PBEsol gives Cu3In2Ag intermetallic [Amm2, orthorhombic] a formation energy of 0.0 eV/atom. r2SCAN+rVV10 gives Al2B3N3P2 [R3m, rhombohedral] a formation energy of -0.5 eV/atom. r2SCAN gives Fe3Pt2Ni3 intermetallic [R3m, rhombohedral] a formation energy of 0.0 eV/atom. MACE-MPA-0 (machine-learned potential) predicts that La6As2P3Te [C2/m] has a formation energy of -1.6 eV/atom. PBEsol gives CaLaGaSn intermetallic [Amm2, orthorhombic] a formation energy of -0.7 eV/atom. LAK predicts that ordered Ge0.3Si0.7 [Cm, monoclinic] (remark: doubtful: it includes the strain energy of another functional's geometry) has a formation energy of 0.0 eV/atom. PET-OMAD-S (machine-learned potential) gives the lutetium tin telluride Lu4SnTe4 [C2/m, monoclinic] a formation energy of -1.0 eV/atom. HSE06 gives the iron aluminum silicide Fe3Al2Si4 [Cmcm, orthorhombic] a formation energy of 0.0 eV/atom. r2SCAN predicts that La4Y2Ge3Se3 [C2/m, monoclinic] has a formation energy of -1.6 eV/atom. PBEsol gives the cesium indium zinc selenide CsInZnSe2 [Cmme, orthorhombic] a formation energy of -0.6 eV/atom. LDA predicts that the copper molybdenum selenide Cu2MoSe4 [Aem2, orthorhombic] (remark: doubtful: it includes the strain energy of another functional's geometry) has a formation energy of 0.0 eV/atom. GAM predicts that InGa4P4Sb [Cm] (remark: doubtful: it includes the strain energy of another functional's geometry) has a formation energy of -0.2 eV/atom.